First-principles data

formula	symmetry	case	functional	E_form [eV]
LiPr2Ir2	Immm	neutral Pr vacancy, Pr-rich	DFT (PBEsol)	3.25
As2K2Ni	Cmcm, #63	neutral Ni monovacancy, Ni-rich	r2SCAN meta-GGA	0.88
O4SiV2	Pnma, #62	neutral Si monovacancy, Si-rich	r2SCAN meta-GGA	1.81
NaNiO6WY	P2_1, #4	neutral O monovacancy, O-rich	r2SCAN meta-GGA	5.23
HgI3Rb	P2_1/c, #14	neutral I monovacancy, I-rich	r2SCAN+rVV10	1.81
Pt8U	I4/mmm, #139	neutral Pt monovacancy, Pt-rich	r2SCAN meta-GGA	0.78
LuN8Ti7	Fm-3m, #225	neutral N monovacancy, N-rich	r2SCAN meta-GGA	2.91
AlCo2Fe2	R-3m, #166	neutral Co monovacancy, Co-rich	r2SCAN meta-GGA	1.80
Ag2CdGeTe4	I-4, #82	neutral Cd monovacancy, Cd-rich	r2SCAN+rVV10	1.51
As2MgZn2	P-3m1, #164	neutral Zn monovacancy, Zn-rich	r2SCAN+rVV10	0.93
K2O2Pd	Immm, #71	neutral O monovacancy, O-rich	r2SCAN meta-GGA	3.34
BaGe4O9	C2, #5	neutral O monovacancy, O-rich	HSE06 hybrid DFT	3.52
Fe4Ni5Zn	Pmmm, #47	neutral Ni monovacancy, Ni-rich	r2SCAN meta-GGA	1.59
Br3CaTl	Cmcm, #63	neutral Ca monovacancy, Ca-rich	r2SCAN+rVV10	8.64
Cl6Cs2Ge	Fm-3m, #225	neutral Ge monovacancy, Ge-rich	r2SCAN meta-GGA	5.80
AgAlTe4Zn2	I-42m, #121	neutral Ag monovacancy, Ag-rich	r2SCAN meta-GGA	0.80